First-principles data

The reaction Mg(C5H5)2(g) + H* → MgC5H5* + C5H6(g) (exchange with a surface group; the molecule's C atom bonds to the surface group's H atom, and the rest of the molecule stays on the surface) at a surface Al atom on hydrogen-covered AlN(0001) (0.75 ML H coverage, 1.00 nm² surface cell) was studied in HSE06-D3(BJ)//r²SCAN+rVV10 (remark: not checked against measurements; the product isn't quite the equation's), where its energy change from separated reactants to products still adsorbed on the surface equals -3.11 eV. Within r²SCAN ΔSCF on r²SCAN+rVV10 geometries, a C atom (bonded to 3 H and N; one of 2 alike) of gaseous (dimethylamino)silane (SiH3(NMe2)) (isolated molecule) is found to have a C 1s BE (vs. E_vac, one-point calibration to experiment) of 291.55 eV, a C 1s binding energy shift relative to C bonded to 4 H in gas-phase CH4 of 0.71 eV, an initial-state term of ΔEB(C 1s) relative to C attached to 4 H in CH4 gas of 1.27 eV and a final-state effect on the C 1s core-electron binding energy shift from C bonded to 4 H in gaseous CH4 of -0.56 eV. Ti on an interstitial site at the Frank sessile partial dislocation of interstitial type in elemental silicon (Si) [Fd-3m] (Burgers vector 1/3⟨111⟩, line along ⟨110⟩, fault plane (111), core structure: 5/7 ring, with every atom fourfold, one defect per 15.4 Å of line) was studied in r2SCAN, where its distance between titanium and its closest atom in the bulk, charge +1 equals 2.47 angstrom, its net charge on the titanium atom from Löwdin population analysis, for the bulk defect with total charge +1 equals 0.51 e and its Hirshfeld-projected atomic moment of titanium in the bulk for defect charge +1 equals 1.41 μ_B. Within r²SCAN+rVV10, H2O adsorbed on bare tetragonal SrTiO3(001), SrO-ended (coverage 0.83 per nm², intact) (remark: the real surface's reconstruction is left out; at best metastable, as a reacted form is lower in r2SCAN+rVV10) is found to have a surface deformation energy of 0.13 eV, a deformation energy of the adsorbate of 0.26 eV, an interaction energy of the deformed adsorbate and surface of -1.52 eV, an E_ads,nl (nonlocal dispersion part of the adsorption energy) of -0.12 eV, a ΔE_ZPE on adsorption of 0.08 eV and a highest harmonic wavenumber of the adsorbate of 2631 cm-1. Within r2SCAN, W at the Σ19 (116)[1-10] symmetric tilt grain boundary in bcc Mo (substituting for Mo, 1.63 solute atoms per nm²) (remark: the solute's site lies off the boundary plane) is found to have a nearest-neighbour W–Mo spacing (minimum) of 2.68 angstrom, a Bader charge qB of the W impurity of -0.13 e and a segregation-induced normal expansion of the grain boundary, relative to the undecorated boundary of 0.00 angstrom. Within r²SCAN+rVV10, the etch step Cl2(g) → Cl (on 1 Mg) + Cl (on 1 O) (Cl2 breaking its Cl-Cl bond) on bare MgO(100) (1.41 nm² cell) is found to have a barrier ZPE correction (referenced to the adsorbed initial state) of -0.01 eV, a zero-point energy difference, transition state minus isolated reactants of 0.01 eV, a ZPE correction to the reactant adsorption energy of 0.01 eV and a zero-point energy correction to the reaction energy relative to the separated reactants of 0.01 eV. An Er-on-Si substitution in α-quartz silicon dioxide (using elemental reference phases for the atomic chemical potentials) was studied in r²SCAN with HSE06 band edges (remark: not converged with the cell's size; the guest's 4f shell is frozen; not checked against measurements), where its ΔHf (EF = E_VBM + Eg/2) equals 1.03 eV and its equilibrium charge state for a mid-gap Fermi level equals -1 e. The reaction Zr(CH3)3* + F* → Zr vacancy + ZrF(CH3)3(g) at a top Zr atom (originally bonded to 6 F) on β-ZrF4(-111) (1.80 nm² cell) was studied in ωB97M-V//r²SCAN+rVV10 (remark: not checked against measurements), where its etch product desorption energy equals 1.96 eV.